Computed values

Calculations on C substituting for N (site 3 of 5) in HfZrTi3N5 in R3m (5% C) with DFT (r2SCAN) yield an a of 3.095 Å, a unit-cell edge length c of 37.89 Å, an average distance from the dopant site to its 6 nearest neighbors of 2.137 Å and a ΔV_atom/V_atom of 0.326 %.
With DFT (r2SCAN), we obtain for cubic C4 Nb3 Ta1 in #221 an a of 4.477 Å.
Calculations on tetragonal Pt5 Rh3 in #139 with DFT (r2SCAN) yield an a of 5.505 Å and a unit-cell edge length c of 7.762 Å.
With DFT (r2SCAN), we obtain for an Ag atom occupying a Cu lattice site (Ag_Cu) in L12 AuCu3 (1-in-24 replacement) an a of 3.755 Å, an average distance from the dopant site to its 12 nearest neighbors of 2.712 Å and a ΔV_atom/V_atom of 1.461 %.
Calculations on hexagonal B6 Mo1 Zr2 in #191 with DFT (PBEsol) yield an a of 5.368 Å and a unit-cell edge length c of 3.445 Å.
Calculations on tetragonal Al4 Pd3 Pt1 Sr2 in #115 with DFT (r2SCAN) (remark: doubtful: the k-mesh, or the interpolation on it, may be too coarse) yield an a of 4.441 Å and a unit-cell edge length c of 10.13 Å.
Calculations on a S atom occupying a P lattice site (S_P) (site 3 of 3) in monoclinic Al1 As5 Ga7 P3 in #8 (1-in-6 replacement) with DFT (r2SCAN) yield an a of 13.10 Å, a lattice parameter b of 3.982 Å, a unit-cell edge length c of 13.69 Å, an average distance from the dopant site to its 4 nearest neighbors of 2.462 Å and a ΔV_atom/V_atom of 0.765 %.
Calculations on orthorhombic La2 Pd3 Sn4 Zn1 in #21 with DFT (PBEsol) yield an a of 6.354 Å, a lattice parameter b of 6.366 Å and a unit-cell edge length c of 10.96 Å.